an O vacancy with 2 Y in place of 2 Hf beside it near the interface of monoclinic HfO2(001) on amorphous SiO2, 0.2 Å into the monoclinic HfO2 from interface 1 by DFT-r2SCAN (remark: one site in one model; one charge is only metastable; the defect moves or rebonds away from this site; involves a charge at which the stack's own anions bond to each other; the same calculation in HSE06 missed its lab check) => (+2/0) charge transition level above the VBM of monoclinic HfO2 -0.18 eV